First-principles data

crystal & system & method & remark & adsorption energy of the intact molecule, negative when bound [eV] \\
\hline
amorphous SiO2 surface bearing 4.1 OH groups per nm² & TiCl4 adsorbed on a full inhibitor layer of acetic acid (bound by AcOH + OH* → C2H3O2* + H2O; 3.4 per nm²), surface cell area 1.45 nm² & r²SCAN+rVV10 & not checked against measurements; one patch of a glass that a learned potential made; the slab has a lower form & -0.85 \\
bare W(110) & bis(ethylbenzene)molybdenum adsorbed on a full inhibitor layer of pyridine (bound by pyridine → C5H4N* + ½ H2; 4.7 per nm²), 1.48 nm² cell & optB88-vdW//r²SCAN+rVV10 & not checked against measurements; a structure isn't fully relaxed & -0.95 \\
TiN(100) (clean surface) & phenylphosphonic acid adsorbed, surface cell area 1.16 nm² & rev-vdW-DF2//r²SCAN+rVV10 & not checked against measurements & -1.68 \\
bare noncrystalline HfO2 & (dimethylamino)trimethylsilane adsorbed, surface cell area 1.19 nm² & r²SCAN+rVV10 & one patch of a glass that a learned potential made & -1.80 \\
bare Ru(0001) & NH3 adsorbed on a full inhibitor layer of acetylacetone (enol) (bound by Hacac → C5H7O2* + ½ H2; 2.5 per nm²), 1.57 nm² cell & rev-vdW-DF2//r²SCAN+rVV10 & r2SCAN+rVV10 missed its lab check on layers' densities and losses & -0.65 \\
amorphous Al2O3 with 7.2 OH per nm² & Mo(CO)6 adsorbed on a full inhibitor layer of butylamine (bound by BuNH2 + OH* → C4H10N* + H2O; 3.6 per nm²), less one molecule per cell,, 1.11 nm² cell & HSE06-D3(BJ)//r²SCAN+rVV10 & not checked against measurements; one patch of a glass that a learned potential made; the slab has a lower form & -0.70 \\
bare molybdenum(110) & bis(acetylacetonato)dioxomolybdenum adsorbed on a full inhibitor layer of acetic acid (bound by AcOH → C2H3O* + O* + ½ H2; 3.9 per nm²), surface cell area 1.54 nm² & optB88-vdW//r²SCAN+rVV10 & not checked against measurements & -2.74 \\
β-phase Si3N4(0001) covered by 6.0 OH and 6.0 NH per nm² & MoO2Cl2 adsorbed on a full inhibitor layer of (dimethylamino)trimethylsilane (bound by SiMe3(NMe2) + H* → SiC3H9* + C2H7N; 2.0 per nm²), surface cell area 1.50 nm² & HSE06-D3(BJ)//r²SCAN+rVV10 & not checked against measurements; the slab has a lower form & -0.50 \\
amorphous Ta2O5 surface bearing 4.7 OH groups per nm² & bis(ethylcyclopentadienyl)ruthenium adsorbed on a full inhibitor layer of bis(dimethylamino)dimethylsilane (bound by SiMe2(NMe2)2 + H* → SiC4H12N* + C2H7N; 3.1 per nm²), less one molecule per cell,, surface cell area 1.27 nm² & r²SCAN+rVV10 & not checked against measurements; one patch of a glass that a learned potential made; the slab has a lower form & -0.75 \\
bare copper(111) & C6H6 adsorbed, surface cell area 0.88 nm² & RPBE//r²SCAN+rVV10 & not checked against measurements & 0.59 \\
bare platinum(111) & MoCl5 adsorbed on a full inhibitor layer of acetic acid (bound by AcOH → C2H3O2* + ½ H2; 7.2 per nm²), less one molecule per cell,, surface cell area 1.67 nm² & r²SCAN+rVV10 & not checked against measurements; the adsorbed precursor is ionized, so this holds only at about one per cell & -1.64 \\